Formula & System & Functional & Remark & Net Ir growth per cycle (100 °C) [atoms/nm²] & Net Ir growth per cycle (200 °C) [atoms/nm²] & Net Ir growth per cycle (300 °C) [atoms/nm²] & Net Ir growth per cycle (400 °C) [atoms/nm²] \\
\hline
three-step thermal ALD of iridium on the Ir(111) surface with an Ir(hfacac)(CO)2–O3–H2 pulse sequence & doses: 10 Pa for 2 s then 100 Pa for 10 s then 100 Pa for 10 s, with 5 s purges, hfac: hexafluoroacetylacetonate & a mean-field microkinetic model on RPBE//rev-vdW-DF2 (worse than guessing on published processes) & this model missed its lab check; the model has no sink for the precursor's carbon, so any that stays limits growth; etching; that may be false, as this functional puts deposition too far uphill; etching may be this functional's error & -1.5 & -5.8e+06 & -5.3e+06 & -4.9e+06 \\